DFT results

r²SCAN gives Mg2TaN3 [C2/c] an effective mass of holes at 26° to the a-axis of 0.40 m_e, a hole effective mass at 26° from the normal to the ab plane of 0.78 m_e and a m_h* (∥ b) of 1.3 m_e.
r²SCAN+U gives Sr₂MnMoO₆ [I4/m] a net magnetic moment μ of 0.0 μB/atom.
r²SCAN predicts that SrCaAl2 [Cmcm] has a principal component of the electric field gradient at the strontium site of -0.32 ×10²¹ V/m², a (V_xx − V_yy)/V_zz at the Sr site of 0.04, an abs(C_Q) for Sr of 2.36 MHz, a highest NQR transition frequency for Sr of 0.393 MHz, a principal component of the electric field gradient at the calcium site of 0.63 ×10²¹ V/m² and a (V_xx − V_yy)/V_zz at the Ca site of 0.18.
r²SCAN+U predicts that LiV2O5 [Pnma] has a C44 of 18.5 GPa, a C55 of 39.4 GPa and a C66 of 52.3 GPa.
r²SCAN predicts that Fe₃Pt [I4/mmm] has a calculated density of 11.4 g/cm^3.
r²SCAN+rVV10 gives CaFeP [P4/nmm] a saturation magnetisation μ_0M_s of 0.66 T and a spin polarisation at the Fermi level of -46 %.
r²SCAN gives K4Ge2O[B4O8(OH)]2 [C2/c] a V/N of 12 Å3/atom.
r²SCAN+rVV10 gives Hg₂GeS [R3m] a conduction-band effective mass parallel to the ab plane of 0.16 m_e and a m_e*[001] of 0.32 m_e.